Co₄Rh (I4/mmm, #139), (1 1 0) facet, film 7.2 angstroms in thickness / DFT-r2SCAN / surface energy 2.33 J/m2
ScPtPdIn (F-43m), (110) surface, 9.2 Å film / r2SCAN+SOC (remark: doubtful: it includes the strain energy of another functional's geometry) / surface energy 1.22 J/m2
In₂LaMgZn (I4̄m2, #119), (1 0 0) facet, film 4.5 angstroms in thickness / DFT-r2SCAN / surface energy 0.92 J/m2
Ti6NO2 (P-31m), (11-20) surface, 7.7 Å film / DFT-PBEsol / surface energy 2.83 J/m2
BaPdZn₂ (Cmcm, #63), (0 0 1) facet, film 11.3 angstroms in thickness / SevenNet-0 (machine-learned potential) / surface energy 0.56 J/m2
CaLaInGa (F-43m), (110) surface, 10.7 Å film / DFT-HSE06 (remark: doubtful: it includes the strain energy of another functional's geometry) / surface energy 0.69 J/m2
Al₄IrRh (C2/m, #12), (0 1 0) facet, film 7.1 angstroms in thickness / vdW-DF3-opt2 (remark: doubtful: it includes the strain energy of another functional's geometry) / surface energy 2.30 J/m2
PdPt (P6̄m2, #187), (112̄0) facet, film 4.1 angstroms in thickness / DFT (LDA) (remark: doubtful: it includes the strain energy of another functional's geometry) / surface energy 2.54 J/m2
CoCrP₂ (Pmc2₁, #26), (0 1 0) facet, film 11.5 angstroms in thickness / r2SCAN+rVV10 / surface energy 2.65 J/m2
Cs₂H₂Pd (Pnnm, #58), (0 0 1) facet, film 10.8 angstroms in thickness / DFT (LDA) (remark: doubtful: it includes the strain energy of another functional's geometry) / surface energy 0.23 J/m2
Y5Au4Al (P4/mmm), (101) surface, 7.0 Å film / DFT-HSE06 (remark: doubtful: it includes the strain energy of another functional's geometry) / surface energy 1.30 J/m2
TaPd2Cu (P4/mmm), (110) surface, 4.0 Å film / MACE-MPA-0 (machine-learned potential) / surface energy 1.74 J/m2
Ti2V2GaS8 (Imm2), (110) surface, 4.8 Å film / HISS (remark: doubtful: it includes the strain energy of another functional's geometry) / surface energy 0.32 J/m2
Ti2MoC3 (Pnma), (001) surface, 13.7 Å film / DFT-HSE06 (remark: doubtful: it includes the strain energy of another functional's geometry) / surface energy 3.47 J/m2
Ca2Zn3Al (Cm), (010) surface, 6.7 Å film / DFT (LDA) (remark: doubtful: it includes the strain energy of another functional's geometry) / surface energy 1.13 J/m2
BaCoTe2O8 (C2/m), (100) surface, 8.4 Å film / r2SCAN+rVV10 (remark: doubtful: it includes the strain energy of another functional's geometry) / surface energy 0.50 J/m2
Ge₂NbRu₃ (P4/mmm, #123), (1 1 0) facet, film 10.6 angstroms in thickness / rev-vdW-DF2 (remark: doubtful: it includes the strain energy of another functional's geometry) / surface energy 1.79 J/m2
Ag₆Al (R3̄, #148), (112̄0) facet, film 3.8 angstroms in thickness / DFT-r2SCAN / surface energy 1.08 J/m2
Cu₂InSc₂ (P4/mbm, #127), (1 0 0) facet, film 7.1 angstroms in thickness / SCAN+rVV10 (remark: doubtful: it includes the strain energy of another functional's geometry) / surface energy 1.77 J/m2
AgCoLa₂ (P2₁/m, #11), (0 1 0) facet, film 4.5 angstroms in thickness / DFT-r2SCAN / surface energy 0.75 J/m2
CFLaN₂ (P2₁/m, #11), (1 1 0) facet, film 6.3 angstroms in thickness / DFT-HSE06 / surface energy 0.43 J/m2
Cl₆LaNa₃ (R3̄, #148), (112̄0) facet, film 10.5 angstroms in thickness / DFT-r2SCAN / surface energy 0.31 J/m2
PtRh₂Ru (I4/mmm, #139), (1 0 0) facet, film 7.6 angstroms in thickness / HISS+SOC (remark: doubtful: it includes the strain energy of another functional's geometry) / surface energy 2.95 J/m2
ThAu2In (Fm-3m), (110) surface, 12.5 Å film / DFT-PBEsol / surface energy 1.14 J/m2
PtIn5 (I4/mcm), (100) surface, 10.5 Å film / PET-MAD-S 1.6 (machine-learned potential) / surface energy 0.57 J/m2
AuGeZr₄ (P4/mcc, #124), (1 0 1) facet, film 8.4 angstroms in thickness / PET-OMat-S (machine-learned potential) / surface energy 1.48 J/m2
Ti4VGe3 (I4/mcm), (101) surface, 8.8 Å film / PET-OMAD-S (machine-learned potential) / surface energy 1.98 J/m2
YAu4 (C2/m), (110) surface, 10.6 Å film / DFT-PBEsol / surface energy 1.41 J/m2
PtSi₂Zr₂ (P4/mbm, #127), (1 0 0) facet, film 12.7 angstroms in thickness / DFT (LDA) (remark: doubtful: it includes the strain energy of another functional's geometry) / surface energy 2.28 J/m2
CrCu8 (I4/mmm), (001) surface, 5.4 Å film / MACE-MPA-0 (machine-learned potential) / surface energy 1.42 J/m2
MgRh4Ge6 (I-42m), (001) surface, 13.6 Å film / optPBE-vdW (remark: doubtful: it includes the strain energy of another functional's geometry) / surface energy 1.24 J/m2
HfWO4 (P4/nmm), (100) surface, 7.1 Å film / PET-OMat-S (machine-learned potential) (remark: doubtful: the cells may differ in a second way, such as a distortion that only some of them made, so their differences needn't come from the stated change) / surface energy 1.39 J/m2